DFT results

Calculations on SiH4* + F* → SiH3* + HF* on Ru(0001) predosed to 11.8 F per nm² (1.02 nm² cell) with harmonic transition-state theory on optB88-vdW//rev-vdW-DF2 (remark: the same calculation in rev-vdW-DF2 missed its lab check on clean surfaces' barriers; the barrier may be too high, as the path starts above the reactants' lowest state; only an estimate, as no saddle converged) yield a log10 of the forward rate constant in s⁻¹ (200 °C, per site at unit coverages) of -2.2, a log10 of the forward rate constant in s⁻¹ (300 °C, per site at unit coverages) of 0.5 and a log10 of the forward rate constant in s⁻¹ (400 °C, per site at unit coverages) of 2.4.
With rev-vdW-DF2, we obtain for the band of the skeletal bend at O bonded to C and Ru (mixed with the skeletal bend at Ru bonded to four O; one mode per cell) at the reacting site after the step O-Ru(C5H5)* + HCOOH → O-Ru(O2CH)* + CpH (earlier: RuCp2 binds at O-H and loses Cp as CpH) on α-cristobalite SiO2(101) slab bearing 4.9 single silanols (≡Si-OH) per square nanometer of surface (1.6 nm² cell) (remark: not checked against measurements; the product may have lower forms) an infrared intensity (per cell, field normal to the surface) of 23 km/mol.
With HSE06 ΔSCF on r²SCAN+rVV10 geometries, we obtain for a surface Hf atom (bonded to 6 O, and to Br of the adsorbate; 1.3 Å below the adsorbate-free surface's top heavy atom; one of 4 alike) beside reacted SiBr4 (split into Br3Si (on Hf and O) and Br (on Hf)) on bare, unpassivated (-111) surface of the monoclinic polymorph of HfO2 (coverage 0.76 per nm²) (remark: its lab check passed, but had no case like this; other products may be lower; less sure for a transition metal in a compound) a core-level Hf 4f7/2 binding-energy shift (relative to the substrate's own line) of 0.01 eV.
Calculations on a defect pair of magnesium substituting for titanium and an interstitial hydrogen atom (Mg_Ti–H_i) in anatase TiO2 (space group I41/amd, no. 141) (charge 0, spin 1/2, about Cs symmetry, nucleus: O with 3 Ti at 1.93 to 1.99 Å, 2.71 Å from the atom with the most spin, mean of 2 alike) with HSE (remark: this charge is never the stable one) yield an isotropic ¹⁷O hyperfine coupling a of -9.11 MHz, an axial ¹⁷O hyperfine coupling b (A∥ = a + 2b) of -6.27 MHz, a quadrupole coupling eQVzz/h of ¹⁷O of -1.21 MHz, a field-gradient asymmetry η of 0.73, a net spin on the atom (in its Voronoi cell) of 0.035 electrons and a net s spin on the atom (in its PAW sphere) of 0.001 electrons.